First-principles data

Al3PAs2 (Imm2, orthorhombic) was studied in MACE-MPA-0 (machine-learned potential), where its lowest ω_opt(Γ) (< 0 if imaginary) equals 103.4 cm^-1. Li6NBr3 (I4/m, tetragonal) (-4.5% uniaxial strain along [100], other dimensions held) was studied in PBE, where its E(ε) − E(0) equals 5.177 meV atom⁻¹ and its stress along the uniaxial loading direction (positive for tension) equals -1.960 GPa. Ba2TiZrO6 (barium titanium zirconium oxide) (P4/mmm, tetragonal) was studied in MACE-MPA-0 (machine-learned potential), where its ΔHf equals -3.28 eV atom⁻¹. Within MACE-MPA-0 (machine-learned potential), CaCdO2 (calcium cadmium oxide) (P4/mmm, tetragonal) (on the lattice of CaCuO2) (remark: without LO-TO splitting) is found to have a highest-frequency Γ mode without LO–TO splitting of 962 cm^-1. Within LDA, NbRh intermetallic (P4/mmm, tetragonal) is found to have a basal-plane ρλ of 5.664 10⁻¹⁶ Ω m² and a product of resistivity and electron mean free path along the c direction of 5.521 10⁻¹⁶ Ω m². Within PBE, BaAl2ZrO6 (barium aluminum zirconium oxide) (R32, rhombohedral) is found to have a calculated lowest direct band-gap energy E_dir of 3.104 eV. AlVTe4 (aluminum vanadium telluride) (P-6m2, hexagonal) was studied in vdW-DF-cx, where its mean density of states in a window of roughly ±0.2 eV centred on EF equals 0.586 states/eV per atom, its spin polarization P close to the Fermi level equals -29.99 % and its max. atomic spin moment ms equals 0.855 Bohr magnetons. BaSiCO (P3m1, trigonal) was studied in SevenNet-l3i5 (machine-learned potential), where its volume equals 19.4 Å³ per atom. cubic perovskite lithium niobate was studied in TPSS (remark: doubtful: it includes the strain energy of another functional's geometry), where its total energy with respect to the R3m structure equals 76.09 meV atom⁻¹. Within PBEsol, Ta4Nb3C7 (tantalum niobium carbide) (R3m, rhombohedral) (+2% biaxial strain in the (0001) plane) is found to have a volume of 11.3 Å³ per atom. Al4TeSeS2 (P3m1, trigonal) (on the lattice of Ga4TeSeS2) was studied in MACE-MPA-0+D3(BJ) (machine-learned potential), where its modulus of rigidity (Hill average) equals 15.35 GPa, its Hill-averaged Young's modulus equals 39.60 GPa, its elastic stiffness coefficient c11 equals 59.58 GPa, its elastic stiffness coefficient c12 equals 22.27 GPa, its elastic stiffness coefficient c13 equals 19.66 GPa and its elastic stiffness coefficient c33 equals 44.07 GPa. HfZr2TiO8 (hafnium zirconium titanium oxide) (P-4m2, tetragonal) was studied in HSE06, where its calculated lowest direct band-gap energy E_dir equals 3.807 eV. Within PBEsol, In2GaAl2Sb5 (indium gallium aluminum antimonide) (Cm, monoclinic) is found to have an average electron effective mass of 0.03 m_0. Within PBE, GaNbC2 (gallium niobium carbide) (P6_3mc, hexagonal) is found to have a calculated energy band gap of 0.38 eV. LuGaAl2O6 (lutetium gallium aluminum oxide) (R3, rhombohedral) was studied in PBE, where its bulk modulus K equals 179 GPa. Within PBEsol, Al2TaPO8 (P2) (remark: doubtful) is found to have an average electron effective mass of 1.33 m_0.